Computed values

Formula, Symmetry, Theory, Lowest optical phonon at the zone centre (negative if imaginary) [cm⁻¹]
Mn3CuF8, P2/m, SevenNet-l3i5 (machine-learned potential), -115.3
YTaO4, C2/m, MACE-MPA-0 (machine-learned potential), 33.21
IrRh2Co3, #8, PET-OMat-S (machine-learned potential), 99.12
Al2YLuO6, #6, MACE-MPA-0 (machine-learned potential), 77.79